Q: What does DFT (r2SCAN) give for wurtzite GaN co-doped with Zn (16.7% of cation sites) and Si (16.7% of cation sites) ((0001) growth plane, 0% biaxial strain, one quasi-random Ga32Zn8Si8N48 simulation cell, free of domain walls) (remark: not checked against measurements)?
A: The piezoelectric tensor component e33 is 0.67 C m⁻², the piezoelectric tensor component e31 is -0.38 C m⁻², the piezoelectric tensor component e15 is -0.27 C m⁻² and the effective thin-film piezoelectric coefficient e31,f is -0.55 C m⁻².

Q: What does transition-state theory on r²SCAN+rVV10 give for the reaction C4H10N* + H* → BuNH2 at a full inhibitor layer of butylamine (bound by BuNH2 + OH* → C4H10N* + H2O; 4.2 per nm²) on amorphous HfO2 surface bearing 6.7 OH groups per nm² (supercell area of 1.19 nm²) (remark: this method missed its lab check on layers' densities and losses; one patch of a glass that a learned potential made)?
A: The common logarithm of k_des in s⁻¹ for the volatile product at 250 °C is 10.3.

Task: estimate the PW6B95-D3(BJ)//ωB97X-D3(BJ) result for the prereaction complex for the ligand exchange MoO2Br2(g) + AlI3(g) → MoO2BrI(g) + AlBrI2(g) (spin multiplicity 1) (remark: not checked against measurements).
Answer: enthalpy relative to the separated reactants at 298 K -86.4 kJ/mol

Q: What does LAK on r²SCAN geometries give for an O atom (bonded to 2 In, 1 Ga and 1 Zn at 1.86 to 2.51 Å) in glassy InGaZnO4 (sample 4, generated by quenching, no defect introduced) (remark: such values missed their lab check; a learned potential made the glass)?
A: The nuclear quadrupole coupling constant C_Q of ¹⁷O is -2.77 MHz.